SevenNet-l3i5 (machine-learned potential) run on WC-type NbN (P-6m2), neutral O interstitial, 36-atom cell, Nb-rich finished: E_form = 1.02 eV
MACE-MPA-0 (machine-learned potential) run on VMoS2Se2 (P-6m2), neutral vacancy on the selenium sublattice, 24-atom supercell, elemental reference states (remark: doubtful: it includes the strain energy of another functional's geometry) finished: E_form = 1.91 eV
PBE+D3(BJ) run on CdCaBr4 (P2/m), 2D sheet, 1 layer thick finished: ⟨d_NN⟩ = 2.826 Å, out-of-plane distance between the outermost atoms = 3.228 Å, cell length a = 4.098 Å, b-axis lattice constant = 7.062 Å
DFT (PBEsol) run on ordered W0.8Mo0.2N (P-6m2), boron dopant on a nitrogen site (site 1 of 3), 1 in every 20 substituted finished: near-Fermi-level density of states (DOS, window half-width ≈ 0.4 eV) = 0.493 states/eV per atom
r2SCAN meta-GGA run on Hf2CN (R-3m), neutral vacancy on the hafnium sublattice, cell size N_atoms = 52 finished: near-Fermi-level density of states (DOS, window half-width ≈ 0.4 eV) = 0.181 states/eV per atom
DFT (PBE) run on CaF2-type cobalt disilicide finished: near-Fermi-level density of states (DOS, window half-width ≈ 0.2 eV) = 0.339 states/eV per atom, average v_F = 7.548 10⁵ m/s
DFT-LDA run on CuAg4Al (Pm) (remark: doubtful: it includes the strain energy of another functional's geometry) finished: enthalpy of mixing ΔH_mix from the P2/m end members Cu5Al and Ag5Al = 46.91 meV/atom
DFT-LDA run on (010)-oriented ordered Mg0.25Zn0.75O surface (Amm2), t_film = 7.7 Å (remark: doubtful: the cell's symmetry or starting geometry may have kept it from a lower structure) finished: electron affinity = 6.20 eV